Within r2SCAN+rVV10, ThN(111) on 6H SiC(0001)B is found to have a shortest nearest-neighbour distance across the interface of 2.48 angstrom and an interface dipole of -1.51 eV.